{"compound": "zinc-blende InP", "space_group": "F-43m", "system": "N on P's site next to S on P's site, charge +1, Cs symmetry, local vibrational mode: the 3rd highest of 3", "method": "r²SCAN", "mode kinetic energy fraction on the defect N": 0.94, "vibration angle of the defect's N atom from a ⟨111⟩ direction [°]": 1}
{"compound": "carbon", "space_group": "Fd-3m, no. 227", "system": "defect pair of substitutional aluminum and a carbon self-interstitial (Al_{C}–C_{i}), charge -2, Cs symmetry, local vibrational mode: the 5th highest of 5 found about its light atoms, mostly of atoms other than the defect's C", "method": "r²SCAN", "remark": "the defect has a further local mode, which wasn't calculated", "fraction of the mode's kinetic energy on a nearby C atom (3rd largest contribution among 3 such atoms)": 0.03}